Computed values

[DD-PBE0 on HSE06 geometries] HfSiO4 (space group I41/amd), Al on Si's site next to F on O's site, charge +1, spin 1/2, about C1 symmetry, nucleus: F with 1 Al at 1.73 Å and 2 Hf at 2.19 to 2.48 Å, part of the defect, 2.78 Å from the atom with the most spin: isotropic ¹⁹F hyperfine coupling a = -1.05 MHz, axial ¹⁹F hyperfine coupling b (A∥ = a + 2b) = 8.27 MHz, net spin on the atom (in its Voronoi cell) = 0.002 electrons
[DD-PBE0 on HSE06 geometries] zircon-type ZrSiO₄, Vac(Zr)-F(O) complex, charge 0, spin 1/2, about C1 symmetry, nucleus: F with 1 Si at 1.62 Å and 1 Zr at 2.48 Å, part of the defect, 3.17 Å from the atom with the most spin (remark: this charge is never the stable one): isotropic ¹⁹F hyperfine coupling a = -0.35 MHz, axial ¹⁹F hyperfine coupling b (A∥ = a + 2b) = 2.78 MHz, net spin on the atom (in its Voronoi cell) = 0.001 electrons
[DD-PBE0 on HSE06 geometries] hexagonal lanthanum sesquioxide (space group P-3m1), Vac(La)-F(O) complex, charge -3, spin 1/2, on the O site with 4 La at a mean 2.39 Å, about Cs symmetry, nucleus: F with 3 La at 2.48 to 2.49 Å, part of the defect, 2.48 Å from the atom with the most spin: isotropic ¹⁹F hyperfine coupling a = 21.2 MHz, axial ¹⁹F hyperfine coupling b (A∥ = a + 2b) = 26.9 MHz, net spin on the atom (in its Voronoi cell) = 0.065 electrons